DFT results

When a H–H defect pair (H$_{\mathrm{i}}$–H$_{\mathrm{i}}$) in rutile (O$_{2}$Ti) (charge 0, spin 1, about C1 symmetry, nucleus: O with 3 Ti at 1.87 to 2.03 Å, 5.85 Å from the atom with the most spin) is calculated with HSE, the a$_{iso}$(¹⁷O) is 3.04 MHz, the axial component of the ¹⁷O hyperfine tensor, (A∥ − A$_{iso}$)/2 is -1.39 MHz, the Voronoi atomic spin population ρ is 0.015 electrons, the s-projected spin magnetization within the atom's PAW sphere is -0.001 electrons and the p-orbital spin population in the atom's PAW sphere is -0.008 electrons.

When a knocked-on nitrogen atom in hexagonal AlN (P6$_{3}$mc, hexagonal) (wurtzite (B4), 4-fold coordinated by Al, 192-atom box at 0 K, initial momentum tilted about 3° from [11$\bar{2}$0] and 38° from the bond vector toward a neighbor, with the N atom 3.1 Å ahead lying 0.2 Å off the recoil axis, one simulation with 20.6 eV transferred to the struck atom) is calculated with r²SCAN molecular dynamics, the kinetic energy of the primary knock-on atom at 2.7 fs is 18.28 eV, the kinetic energy of the primary knock-on atom at 3.41 fs is 16.91 eV, the kinetic energy of the primary knock-on atom at 5.75 fs is 12.08 eV, the kinetic energy of the primary knock-on atom at 8.47 fs is 10.33 eV, the kinetic energy of the primary knock-on atom at 12.34 fs is 8.34 eV and the kinetic energy of the primary knock-on atom at 18.09 fs is 5.64 eV.

We ran r²SCAN on C on Al's site next to Y on Al's site in alpha-Al2O3 (R-3c) (charge +1, C1 symmetry) and found that its interatomic distance d_C–O from the defect C, averaged over 3 adjacent O atoms is 1.295 Å and its total magnetic moment (spin contribution) is 0 μ_B.

When a Cl atom (bonded to 3 Ru of the surface; one of 2 alike) of reacted Si(nPr)Cl3 (split into C3H7ClSi (on O and Ru) and 2 × Cl (on Ru)) on Ru(0001), with a quarter layer of O in hcp hollows (2×2) (coverage 0.99 per nm²) is calculated with PBEsol ΔSCF on r²SCAN+rVV10 geometries (remark: its lab check passed, but had no case like this; other products may be lower), the Cl 2p3/2 XPS peak position on a Fermi-referenced binding-energy scale calibrated with one measured line is 198.62 eV.

When *HCHO → *HCO + *H on NbSi$_{2}$(10$\bar{1}$2) (Si-terminated) is calculated with harmonic transition-state theory on RPBE//rev-vdW-DF2 (remark: the surface itself rearranges), the log10 k$_{f}$(200 °C) in s⁻¹ is 2.7, the log10 k$_{f}$(300 °C) in s⁻¹ is 4.6, the log10 k$_{f}$(400 °C) in s⁻¹ is 5.9, the 300 °C reverse rate constant per site at unit coverages, log10(k/s⁻¹) is 6.4 and the log10 of the reactive sticking coefficient at 300 °C is -4.1.

When CN(ads) on TiN(100), mixed N–Ti termination (cell cross-section 1.07 nm^2) is calculated with rev-vdW-DF2, the work function at a coverage of 0.9 per nm² is 4.05 eV, the mean Bader partial charge summed over each adsorbate, at 0.9 adsorbates per square nanometer is -0.79 e, the work function at a coverage of 1.9 per nm² is 4.80 eV, the mean Bader partial charge summed over each adsorbate, at 1.9 adsorbates per square nanometer is -0.76 e, the work function at a coverage of 2.8 per nm² is 5.44 eV and the mean Bader partial charge summed over each adsorbate, at 2.8 adsorbates per square nanometer is -0.74 e.

We ran PBEsol in Quantum ESPRESSO on r²SCAN+rVV10 geometries on a capacitor at V = 0 (film: wurtzite Al$_{0.67}$Sc$_{0.33}$N (0001), both electrodes: TaC (111) with Ta termination) (monodomain ordered-alloy ferroelectric (zigzag minority-cation chains) 8 cation layers thick, B1 TaC constrained to its in-plane lattice, abrupt interfaces) (remark: the same calculation in HSE06 missed its lab check; carriers spilled into the film in r2SCAN+rVV10, so barriers and fields reflect a pinned band edge, not the interface) and found that its electron Schottky barrier height with polarization pointing away from the interface is 0.68 eV, its conduction-band offset from the electrode Fermi level (P toward the interface) is -0.42 eV, its depth of the valence-band maximum below the electrode Fermi level (P away from the interface) is 1.76 eV and its E$_{F}$ − E$_{V}$ at the interface that the polarisation points towards is 2.87 eV.

We ran r²SCAN-D4/SMD//B3LYP-D4 on the Si–Si bond-breaking reaction between HF$_{2}$⁻ and Si(SiH$_{3}$)(SnH$_{3}$)(OH)-SiH$_{3}$, a cluster model for SiGeSn, in water (1 M etchant, 3 more waters treated explicitly, associative channel, distinct from the lowest-lying path found) (remark: this method missed its lab check; rough, as a constrained structure stands in for a saddle) and found that its Gibbs free energy of activation ΔG‡ at 25 °C for the greatest climb from the reactants or any previously reached minimum is 89.8 kJ/mol.

We ran RPBE//rev-vdW-DF2 on the reaction cyclo[CH(SiCl3)CHCHCHCH]* → cyclo[CH(SiCl2)CHCHCHCH]* + Cl* on Si-terminated MnP-type RhSi(011) (axes b < a < c) (remark: not checked against measurements) and found that its ΔE$_{r}$ (each adsorbed species calculated separately) is -0.87 eV.

We ran r²SCAN+rVV10 on atomic F adsorbed on bare Cu(110) (coverage 0.93 per nm²) (remark: this method missed its lab check) and found that its adsorbate binding energy E$_{b}$ (more negative = stronger binding) is -4.37 eV and its adsorption energy relative to ½ F$_{2}$ is -3.51 eV.

When tetragonal (P42/nmc) Hf$_{0.5}$Zr$_{0.5}$O$_{2}$:Ba with Ba at a cation-site fraction of 3.12% and compensating V_O at an O-site fraction of 1.56% (unstressed, disorder represented by a single Zr$_{16}$Hf$_{15}$BaO$_{63}$ quasirandom cell) is calculated with r²SCAN+rVV10 (remark: not checked against measurements; the tetragonal cell is distorted, and is tetragonal only on average), the theoretical energy gap (counting any defect levels) is 4.4 eV.

We ran r²SCAN on Cr3Si-type AlMo$_{3}$ (remark: not checked against measurements) and found that its Al s-state weight in the summed PDOS at E$_{F}$ is 1 %, its percentage Al p character of the projected density of states at the Fermi level is 9 %, its PDOS_Al-d(E$_{F}$)/ΣPDOS(E$_{F}$) is 1 %, its Mo s-state weight in the summed PDOS at E$_{F}$ is 1 %, its percentage Mo p character of the projected density of states at the Fermi level is 3 % and its PDOS_Mo-d(E$_{F}$)/ΣPDOS(E$_{F}$) is 86 %.

When Si-Si bond breaking by H2O with the aid of F⁻(aq) for silicon modeled as a Si(OH)$_{3}$-SiH$_{3}$ cluster (with 3 extra explicit water molecules and 1 M etchant, via an associative route) is calculated with PBE0-D3(BJ)/SMD//B3LYP-D4 (remark: this method missed its lab check; the change with temperature is unreliable), the log10 k (Eyring, per bond, k in s⁻¹, 80 °C, 1 M etchant) is 0.6.

We ran r²SCAN on a Ga atom (bonded to 5 O; 3.78 Å from the defect) at an O vacancy (charge +2; the missing O was bonded to 1 Ga and 3 Zn; nearest metals Ga at 2.5 Å, Zn at 2.6 Å, Zn at 2.7 Å, Zn at 2.8 Å and Ga at 3.6 Å) in amorphous Ga-Zn mixed oxide with a molar Ga-to-Zn ratio of 1:1 (remark: not checked against measurements; a learned potential made the glass; includes a lasting rearrangement of the glass; without the cell's charged background, about 0.2 eV higher per unit of positive charge; with the core hole its sign may differ) and found that its Ga 1s binding energy shift without final-state effects, relative to the Ga average in the defect-free film is -0.50 eV and its initial-state Ga 1s core-level shift (CLS) from the same atom's binding energy in the pristine structure is -0.54 eV.

We ran r²SCAN+rVV10 on the etch step (*O)3Si(CH3) + HF(g) + NH3(g) → (*O)3SiF + CH4(g) + NH3(g) (HF replacing CH3, with NH3 as the proton's relay) on amorphous SiO2 with 4.1 Si-CH3 per nm² (at the Si that starts bonded to O at 1.62, O at 1.64, O at 1.67 and C at 1.85 Å, whose 1.85 Å bond breaks, 1.45 nm² cell) (remark: one patch of a glass that a learned potential made; one site of one small amorphous model) and found that its slab valence band maximum (VBM) including surface states, relative to vacuum, before reaction is -7.25 eV, its lowest unoccupied level of the slab relative to the vacuum level before reaction is -1.11 eV and its Δμ$_{⊥}$ per cell (initial surface → TS, outward positive) is 0.60 e Å.

We ran PW6B95-D3(BJ)//ωB97X-D3(BJ) on the reactant complex of the gas-phase oxidative addition Rh(Me-amd)(CO)2 + HCl → RhH(Me-amd)Cl(CO)2 (singlet; Me-amd: N,N'-dimethylacetamidinate) (remark: not checked against measurements) and found that its ΔH(298 K) relative to separated reactants is -26.9 kJ/mol.